PBEsol predicts that one Ru atom adsorbed on the Cu(100) slab with an applied equibiaxial tensile strain of 3% (remark: the same calculation in r2SCAN+rVV10 missed its lab check on metal adatoms; the adatom is metastable, as it's lower once it enters or rearranges the surface) has an adsorption energy relative to the free atom (negative = bound) of -4.642 eV. RPBE gives an isolated Ru adatom on Ru(10-10) (remark: the same calculation in r2SCAN+rVV10 missed its lab check on metal adatoms; the program warned about an electronic state; functionals disagree on its spin; the slab's magnetism may be an artefact) an adsorption energy relative to the free atom (negative = bound) of -5.263 eV.